DFT results

aqueous acidic Si–N hydrolysis in a silicon nitride cluster model (ring Si(OH)<sub>2</sub>NH(SiH<sub>2</sub>NH)<sub>2</sub>, site Si(OH)<sub>2</sub>-NH, acid H<sub>3</sub>O⁺), 3 further explicit waters, etchant at 1 mol/L, associative path | LC-ωPBE-D3(BJ)/SMD//B3LYP-D4 (remark: this method missed its lab check) | ΔG of the reactant complex vs. separated reactants (25 °C) 19.0 kJ mol⁻¹ | first transition-state free energy referenced to the reactants at infinite separation (silicon–oxygen bond formation, 25 °C) 36.9 kJ mol⁻¹ | ΔG(INT1, adduct) at 25 °C relative to separated reactants 24.4 kJ mol⁻¹ | relative Gibbs energy of the adduct INT2 (25 °C, separated reactants as zero) 43.2 kJ mol⁻¹ | product-complex free energy at 25 °C, referenced to the free reactants -44.9 kJ mol⁻¹
aqueous-phase reaction of OH⁻ with Si(SiH<sub>3</sub>)<sub>2</sub>(OH)-SiH<sub>3</sub> (Si cluster model) that breaks the Si-Si bond, 3 further explicit waters, etchant at 1 mol/L, associative path | ωB97M-V/SMD//B3LYP-D4 (remark: this method missed its lab check) | ΔG of the reactant complex vs. separated reactants (25 °C) -15.3 kJ mol⁻¹ | free energy of TS1 (Si–O formation with H transfer) relative to the isolated reactants at 25 °C 33.7 kJ mol⁻¹ | ΔG(INT1, adduct) at 25 °C relative to separated reactants 9.5 kJ mol⁻¹ | free energy of the Si–Si cleavage transition state TS2 at 25 °C relative to the reactants at infinite separation 24.7 kJ mol⁻¹ | Gibbs free energy of the second intermediate (bond cleaved, new group on the central atom) relative to the separated reactants at 25 °C 2.1 kJ mol⁻¹ | G<sub>rel</sub> of the 3rd TS (H transfer, T = 25 °C, zero at separated reactants) 3.6 kJ mol⁻¹
aqueous cleavage of the Si-O bond of SiH-O at a corner of the cage Si4O6, whose other corners bear H (a cluster model of hydrogen silsesquioxane) by water (helped by H3PO4), 3 further explicit waters, etchant at 1 mol/L, associative path | r2SCAN-D4/SMD//B3LYP-D4 (remark: this method missed its lab check) | ΔG of the reactant complex vs. separated reactants (25 °C) 28.0 kJ mol⁻¹ | first transition-state free energy referenced to the reactants at infinite separation (silicon–oxygen bond formation, 25 °C) 34.5 kJ mol⁻¹ | ΔG(INT1, adduct) at 25 °C relative to separated reactants 21.4 kJ mol⁻¹ | ΔG‡(TS2) with respect to the separated reactants for Si–O bond formation at 25 °C 48.8 kJ mol⁻¹ | relative Gibbs energy of the adduct INT2 (25 °C, separated reactants as zero) 37.9 kJ mol⁻¹ | Gibbs free energy change from the isolated reactants to transition state 3 (silicon–oxygen bond scission) at 25 °C 52.6 kJ mol⁻¹
the aqueous oxidation of the Si-Si bond of Si(SiH3)2(OH)-SiH3 (a cluster model of silicon) by H2O2 with NH3, 3 further explicit waters, etchant at 1 mol/L, its parts already together, multistep oxidation | PBE0-D3(BJ)/SMD//B3LYP-D4 (remark: this method missed its lab check) | ΔG of the reactant complex vs. separated reactants (25 °C) 6.9 kJ mol⁻¹ | free energy of TS1 (Si–O formation with H transfer) relative to the isolated reactants at 25 °C 56.9 kJ mol⁻¹ | relative Gibbs energy of the intermediate adduct (25 °C, separated reactants taken as zero) 42.5 kJ mol⁻¹ | G(TS2) − G(separated reactants) for Si–O bond making, Si–Si and O–O bond breaking and H transfer at 25 °C 46.2 kJ mol⁻¹ | product-complex free energy at 25 °C, referenced to the free reactants -483.1 kJ mol⁻¹